DFT results

We ran AM05 on Al2InGaPSb3 in Amm2 and found that its formation enthalpy is -0.1 eV atom⁻¹. When Ag2ZnGeS2Se2 in Fmm2 is calculated with PET-OMAD-S (machine-learned potential), the formation enthalpy is -0.3 eV atom⁻¹.